First-principles data

Within r²SCAN+rVV10, the ZnSiAsP (20-1) surface [Cc] is found to have a surface formation energy of 1.02 J/m^2. the Mn2Fe3Al4 (10-12) surface [P-3m1] was studied in r2SCAN, where its surface formation energy equals 1.85 J/m^2. the BaPt2SnBi (100) surface [P2_1/m] was studied in r2SCAN, where its surface formation energy equals 0.67 J/m^2. Within r²SCAN+rVV10, the Mg2Zn3SeS4 (100) surface [I-4m2] is found to have a surface formation energy of 0.67 J/m^2. the Zr8C3O2 (10-17) surface [R-3m] was studied in r2SCAN, where its surface formation energy equals 2.17 J/m^2. Within r2SCAN, the Hf3AlO (010) surface [Cmcm] is found to have a surface formation energy of 1.61 J/m^2. Within r2SCAN, the YCu2 (010) surface [Imma] is found to have a surface formation energy of 1.35 J/m^2. Within r2SCAN, the Na3BeAlSi2O8 (101) surface [P2_12_12] is found to have a surface formation energy of 1.23 J/m^2. The (011) surface of KCdScTe3 [Cmcm] was studied in r²SCAN+rVV10, where its surface formation energy equals 0.41 J/m^2. The (210) surface of Co2NiGe2 [Pmma] was studied in r2SCAN, where its surface formation energy equals 1.82 J/m^2. Within r²SCAN+rVV10, the (101) surface of BaInAs [Pnma] is found to have a surface formation energy of 0.72 J/m^2. Within r2SCAN, the (100) surface of Y12Pd6Al [Im-3] is found to have a surface formation energy of 1.23 J/m^2.